A substitutional zinc atom next to a substitutional zinc atom in Si-I (charge 0, spin 1, about D3d symmetry, nucleus: Si with 4 Si at 2.36 Å, 4.42 Å from the atom with the most spin, mean of 6 alike) was studied in DD-PBE0 on HSE06 geometries (remark: the ground state is unsure; probably depends on the cell's size), where its local spin population from Voronoi analysis equals 0.003 electrons.

interstitial O in a stack of amorphous HfO2 between Ru(0001) electrodes (1.5 Å from the electrode's outer plane at interface 2, 10.5×10¹³ per cm²) was studied in DFT-r2SCAN (remark: one site in one model), where its defect-induced gain in Bader electrons of the electrode equals -0.98, its nearest-neighbour distance of the O atom (O–Ru) equals 2.06 Å and its Bader partial charge of O equals -1.23 e.

Within DFT-r2SCAN, nitrogen in an interstitial position in zinc-blende GeSi (ordered approximant, net defect charge -1 e) is found to have a 2nd to 3rd shortest N–Ge interatomic distance of 3.18 Å and a radial force constant kr between N and each of the 2nd to 3rd closest neighbouring Ge atoms of 0.9 eV/Å².

Within DFT-r2SCAN, an In atom (with a share of the trapped electrons; neighbours O at 2.13, 2.16, 2.16, 2.29 and 2.30 Å; nearest metal Zn at 2.89 Å; 2.92 Å from the defect) at an O vacancy holding one H (charge -1; as H on metal; the missing O was bonded to 2 In and 2 Ga; nearest metals In at 2.0 Å, In at 2.3 Å, Ga at 2.3 Å, Ga at 2.3 Å and In at 2.9 Å) in amorphous 3:2:1 indium-gallium-zinc oxide (remark: a learned potential made the glass; it may ionize in a larger cell; metals trap two of the electrons, and in HSE06 such forms are almost never as stable as charge +1) is found to have an increase in s-electron count within the atomic sphere relative to the same atom without the defect of 0.06.

thermal ALD of Al3Sc on Al/Sc-terminated Al3Sc(111) from Sc(MeCp)3, then AlI3, then H2 (doses: 10 Pa for 2 s then 100 Pa for 10 s then 100 Pa for 10 s, with 5 s purges) was studied in a mean-field microkinetic model on RPBE//rev-vdW-DF2 (worse than guessing on published processes) (remark: this model missed its lab check; growth from the precursor alone may be false; the precursor already loosens a ligand as it lands; the model has no sink for the precursor's carbon, so any that stays limits growth; etching; that may be false, as this functional puts deposition too far uphill; the amount may depend on the film's assumed reach), where its net Al growth per cycle at 300 °C equals -11 atoms/nm², its net Sc growth per cycle at 300 °C equals -3.8 atoms/nm², its net Al growth per cycle at 400 °C equals -11 atoms/nm² and its net Sc growth per cycle at 400 °C equals -3.8 atoms/nm².

Within ωB97X-D3(BJ), gaseous CaCl2⁺ (doublet, cation of: calcium dichloride) is found to have a central atom–ligand distance d(Ca–Cl) of 2.481 Å and a Cl–Ca–Cl angle of 64 degrees.

the third transition state of H₃PO₄-aided water attack on the silicon nitride model cluster Si(NHSiH₃)F₂-NHSiH₃ in aqueous solution (Si–N cleavage pathway) (3 further explicit waters, etchant at 1 mol/L, associative path; at this point: H transfer) was studied in ωB97M-V/SMD//B3LYP-D4, where its Si(central)–N(leaving) Wiberg index equals 0.63, its IAO atomic charge at the Si centre equals 1.93 e and its IAO atomic charge on the departing N atom equals -1.05 e.

rock-salt MgO ((001) film clamped to the lattice of NbN, space group I4/mmm) was studied in r²SCAN+rVV10 (remark: not checked against measurements), where its fraction of O character at the top of the valence band equals 0.99, its Mg-projected weight of the conduction band edge equals 0.50 and its O-projected weight of the conduction band edge equals 0.50.

Within rev-vdW-DF2, the reaction Ni(tmeda)(C2H4)Cl* → Ni(tmeda)Cl* + C2H4* on Al/Ni-terminated NiAl(110) (tmeda: tetramethylethylenediamine) (remark: this method puts whole depositions too far uphill; a bond is so stretched that an adsorbate may be little more than its pieces) is found to have a ΔrE for separately adsorbed species of -0.38 eV.

A barium-on-indium substitution in zinc-blende InP (space group F4̄3m, #216) was studied in DD-RSH-CAM, where its Ba–P nearest-neighbour bond length for charge +1 equals 2.95 Å, its displacement of Ba from the lattice site in charge state +1 equals 1.23 Å, its Ba–P nearest-neighbour bond length for charge 0 equals 2.88 Å, its displacement of Ba from the lattice site in charge state 0 equals 1.04 Å, its Ba–P nearest-neighbour bond length for charge -1 equals 2.88 Å and its displacement of Ba from the lattice site in charge state -1 equals 0.92 Å.

The reaction Hf-O-H* + InMe3 → Hf-O-InMe2* + CH4 (next cycle's ligand exchange; following O-H* + HfCl4 → O-HfCl3* + HCl and then O-HfCl3* + H2O → O-HfCl2(OH)* + HCl and then O-HfCl2(OH)* + H2O → O-HfCl(OH)2* + HCl and then O-HfCl(OH)2* + H2O → O-Hf(OH)3* + HCl; the grafted Hf is bonded to one O and one OH of the surface) on α-cristobalite SiO₂(101) terminated by 4.9 non-geminal single silanol groups per nm² (1.63 nm² supercell) was studied in r²SCAN+rVV10, where its d(H–C) at the TS (bond formed) equals 1.47 Å, its d(In–O) at the TS (bond formed) equals 2.33 Å, its TS bond length of the O–H bond that is cleaved equals 1.17 Å, its TS bond length of the In–C bond that is cleaved equals 2.40 Å and its lower bound on the imaginary frequency of the transition state equals 1096 cm-1.

Within DFT-HSE06, a magnesium-on-gallium substitution in monoclinic Ga₂O₃ (charge +1, spin 1, on the Ga site with 6 O at a mean 2.00 Å, about C1 symmetry, nucleus: Ga with 4 O at 1.81 to 1.90 Å, 3.34 Å from the atom with the most spin) is found to have a local spin population from Voronoi analysis of -0.006 electrons, an atomic s spin population ρs (PAW sphere) of -0.003 electrons, a l = 1 component of the spin population in the atom's PAW sphere of -0.007 electrons and an integrated d spin density inside the atomic PAW sphere of 0.003 electrons.

A top Hf atom (originally bonded to 5 F and 1 O) carrying 2 py (py = pyridine) on amorphous HfO₂ with 6.7×10¹⁴ F atoms/cm² (1.19 nm² supercell) was studied in r²SCAN+rVV10 (remark: a state may be metastable; one patch of a glass that a learned potential made; the surface is metastable, as it has a lower form), where its q_Bader(Hf) equals 2.75 e, its total Bader charge of the ligands equals 0.22 e, its outward displacement Δz of the hafnium atom equals 0.08 Å, its length of the shortest bond between Hf and a surface atom equals 1.92 Å and its Nb(Hf–surface), remaining equals 5.

Tetrakis(dimethylamido)hafnium adsorbed on a full inhibitor layer of methanethiol (bound by MeSH → CH3S* + ½ H2; 8.1 per nm²) on W (110), bare (surface cell area 1.48 nm²) was studied in r²SCAN+rVV10 (remark: not checked against measurements), where its adsorption energy for molecular (undissociated) adsorption, negative if favourable equals -0.80 eV.

A gallium-on-titanium substitution in rutile TiO₂ (charge 0, spin 1/2, about C1 symmetry, nucleus: Ti with 6 O at 1.81 to 2.14 Å, 2.14 Å from the atom with the most spin) was studied in DD-PBE0 on HSE06 geometries, where its ⁴⁷Ti isotropic hyperfine coupling constant equals 2.55 MHz, its titanium-47 axial hyperfine parameter b, defined by A∥ = a + 2b equals -0.17 MHz, its CQ(⁴⁷Ti) equals -20.4 MHz and its local spin population from Voronoi analysis equals -0.017 electrons.

Within DFT-r2SCAN, an O atom (bonded to 3 In; 3.51 Å from the defect) at an O vacancy (charge 0; the missing O was bonded to 3 In; nearest metals In at 1.7 Å, In at 1.9 Å, In at 2.6 Å, Ga at 3.4 Å and Ga at 3.5 Å) in amorphous indium gallium oxide with an atomic In:Ga ratio of 1:1 (remark: such values missed their lab check; a learned potential made the glass) is found to have a C_Q (e²qQ/h) of ¹⁷O of 4.28 MHz and a quadrupolar asymmetry parameter ηQ of 0.70.

Ca₅Au₂ (space group C2/c, #15) (r²SCAN geometry, b < c < a setting) was studied in HSE06 + Boltzmann transport with a constant mean free path (remark: the same calculation in r2SCAN missed its lab check; the mean Hall coefficient's sign depends on the scattering that is assumed), where its Hall carrier concentration nH at 295 K (from the magnitude of the mean RH) equals 3.98 ×10²² cm⁻³ and its Hall-effect mobility at 295 K per nm of carrier mean free path equals 0.758 cm²/Vs.

Within ωB97M-V/SMD//B3LYP-D4, the third transition state in the aqueous cleavage of the Si-O bond of Si(C2H5)(OH)2-OSiH3 (a cluster model of a low-k film or a silane's monolayer) by HF (3 further explicit waters, etchant at 1 mol/L, associative path; at this point: Si-O breaks) is found to have a Si(central)–O(leaving) Wiberg index of 0.17, an IAO atomic charge at the Si centre of 1.86 e and an IAO atomic charge on the departing O atom of -0.88 e.

bare Ni(100) was studied in r²SCAN+rVV10, where its electron work function equals 5.03 eV.

A surface O atom (bonded to H and Zr, and to Mo of the adsorbate; 0.8 Å above the adsorbate-free surface's top heavy atom) beside intact adsorbed MoO2Cl2 on hydroxylated m-ZrO₂(1̄11) at a bridging OH coverage of 4.5 nm⁻² (surface coverage 0.75 nm⁻²) was studied in HSE06 ΔSCF on r²SCAN+rVV10 geometries (remark: its lab check passed, but had no case like this; a bond of the surface opens), where its O 1s binding energy (referenced to the vacuum level of the adsorbate-free surface, calibrated to one measured line) equals 536.19 eV and its O 1s binding energy shift relative to the substrate peak equals 1.55 eV.

Within ωB97M-V without VV10//ωB97X-D3(BJ), gaseous PtF (name: platinum monofluoride) is found to have an electric dipole moment of 4.03 D.

one W atom on free-standing monolayer 1H-MoS2 with one S vacancy in the upper face, at 2% biaxial tension (where it lands from above) was studied in r²SCAN+rVV10 (remark: this method missed its lab check), where its h above the central plane of the sheet equals 1.47 Å.

Within optB88-vdW//rev-vdW-DF2, the elementary step BF(ads) + H(ads) → HF(ads) + B(ads) on Ru(0001) (remark: the same calculation in rev-vdW-DF2 missed its lab check) is found to have a ΔE‡ from the separately adsorbed reactants of 2.51 eV.

Within scalar-relativistic ωB97M-V, a free pair of neutral molybdenum and barium atoms (for the lowest-energy unrestricted determinant found) (remark: unlike r2SCAN's) is found to have a net unpaired electron count at an internuclear distance of 0.5 Å of 0.00, a net unpaired electron count at an internuclear distance of 1.2 Å of 0.00, a net unpaired electron count at an internuclear distance of 1.5 Å of 2, a net unpaired electron count at an internuclear distance of 1.6 Å of 2, a net unpaired electron count at an internuclear distance of 1.8 Å of 2 and a net unpaired electron count at an internuclear distance of 2 Å of 2.

the Ta(NH₃)Cl₅*-to-Ta(HCl)(NH₂)Cl₄* step on an ε-TaN(101̄1) slab terminated by N atoms was studied in harmonic transition-state theory on optB88-vdW//rev-vdW-DF2 (remark: the same calculation in rev-vdW-DF2 missed its lab check on barriers; only an estimate, as no saddle converged), where its log10(k1/s⁻¹), forward step, T = 200 °C equals -15.1, its log10(k1/s⁻¹), forward step, T = 300 °C equals -9.7, its log10(k1/s⁻¹), forward step, T = 400 °C equals -5.9 and its log10(k_rev/s⁻¹) at 300 °C equals 13.1.

Within CCSD(T)//ωB97X-D3(BJ), gaseous SnHBr2 (name: dibromohydridotin) (remark: not checked against measurements) is found to have an IP_vert of 8.78 eV, an adiabatic ionization potential of 7.94 eV, an E(neutral) − E(anion) with both at the neutral equilibrium geometry of 2.62 eV, an AEA of 3.34 eV and a vertical photodetachment energy of the anion of 3.76 eV.

Ni3Ti-type ZrPt₃ (at the r2SCAN equilibrium geometry) was studied in PBEsol + Boltzmann transport with a constant mean free path (remark: the same calculation in r2SCAN missed its lab check; so anisotropic that a polycrystal's value can lie far from the mean), where its Hall carrier concentration nH at 295 K (from the magnitude of the mean RH) equals 1.25 ×10²² cm⁻³ and its Hall-effect mobility at 295 K per nm of carrier mean free path equals 0.768 cm²/Vs.

Within LAK on r²SCAN geometries, an O atom (bonded to 1 In and 3 Zn at 1.87 to 2.24 Å) in InGaZnO₄ in a low-density amorphous state at 4.75 g/cm³ (sample 3, generated by quenching, no defect introduced) (remark: such values missed their lab check; a learned potential made the glass) is found to have a C_Q (e²qQ/h) of ¹⁷O of 3.58 MHz.

La₅Pb₃As (space group P6₃/mcm, #193) (at the r2SCAN equilibrium geometry) was studied in DFT-HSE06 (remark: its Fermi surface is small, so slight doping could change this greatly; this method found a gap on its coarse mesh, which may be false), where its (ρ₀λ)_a, constant mean free path equals 451 ×10⁻¹⁶ Ω m², its ρλ along the c axis at constant λ equals 299 ×10⁻¹⁶ Ω m² and its ratio λ/⟨σ⟩ of mean free path to direction-averaged conductivity (constant λ) equals 385 ×10⁻¹⁶ Ω m².

Hf₀.₅Zr₀.₅O₂ (polar orthorhombic, Pca2_1) with Ca on 3.12% of cation sites and O-site vacancies of which 1.56% of O sites are compensating and 3.12% uncompensated (zero stress, single Zr₁₆Hf₁₅CaO₆₁ SQS, single domain, axis 1 ∥ long axis, axis 3 ∥ P (fluorite reference)) was studied in DFT-HSE06 (remark: not checked against measurements), where its elastic stiffness C44 equals 85 GPa, its elastic stiffness C55 equals 77 GPa and its elastic stiffness C66 equals 113 GPa.

The removal of one surface atom as CuI(g) on initially clean Cu(111) after adsorption of 6.1 I atoms per nm² (0.66 nm² supercell) was studied in rev-vdW-DF2//r²SCAN+rVV10 (remark: not checked against measurements; an upper bound), where its ΔE_rem (minimum over sites found, any ligands supplied by the surface) equals 4.00 eV.

A potassium-on-indium substitution in c-In₂O₃ (In site with S₆ symmetry, charge state -2, free-carrier scattering neglected, defect concentration 1 × 10²⁰ cm⁻³) was studied in HSE06 (partly with r²SCAN force constants) + T-matrix and Boltzmann transport (remark: the same calculation in r2SCAN missed its lab check on dopants that give free carriers), where its mean inverse phonon lifetime at 0.5 THz from the defect mass difference alone equals 0.0062 ns⁻¹, its mean inverse phonon lifetime at 1 THz from the defect mass difference alone equals 0.094 ns⁻¹, its mean inverse phonon lifetime at 1.5 THz from the defect mass difference alone equals 0.46 ns⁻¹, its mean inverse phonon lifetime at 2 THz from the defect mass difference alone equals 1.5 ns⁻¹, its mean inverse phonon lifetime at 3 THz from the defect mass difference alone equals 13 ns⁻¹ and its mean inverse phonon lifetime at 4 THz from the defect mass difference alone equals 25 ns⁻¹.